We ran HSE06 on r2SCAN+rVV10 geometries on an unsupported 6-cation-layer (100) slab cleaved from ferroelectric o-Hf0.5Zr0.5O2 (Pca21) (P along c, Hf and Zr ordered on alternate planes, 2 NH substituted for as many O per 26 Å² on each face) (remark: this method missed its lab check; sensitive to the arrangement of H; the k-mesh can miss a band edge) and found that its IE from the bulk valence band edge (P⁺ face) is 6.46 eV and its bulk-based ionization potential (IP) of the negative polar face is 6.64 eV. We ran r2SCAN+rVV10 on an unsupported 5-cation-layer (111) slab cleaved from ferroelectric o-HfO2 (Pca21) (polar axis [001], H2O-covered surfaces (5 H2O/45 Å² each)) (remark: not checked against measurements; some molecules are loosely bound and turn easily; sensitive to the arrangement of H; the k-mesh can miss a band edge) and found that its ionisation energy EI on the P+ side is 4.41 eV, its ionization potential of the negatively polarized surface is 7.61 eV, its electron affinity (EA) on the face with positive polarisation charge is 1.13 eV, its E_vac − E_CBM at the negative polar face is 4.33 eV and its calculated E_gap (counting any surface states) is 3.28 eV. When a vacuum-separated ZrO2 (110) slab containing 6 cation planes and constructed from the tetragonal structure (space group P42/nmc) (indexed with a = 3.6 Å, b = 3.6 Å, c = 5.2 Å, coverage of 2 HCl per 26 Å² on each surface) is calculated with HSE06 on r2SCAN+rVV10 geometries (remark: this method missed its lab check; it may have no barrier to the lower form; sensitive to the arrangement of H; only metastable; the k-mesh can miss a band edge), the depth of the bulk valence band maximum below the average of the two surface vacuum levels is 9.73 eV.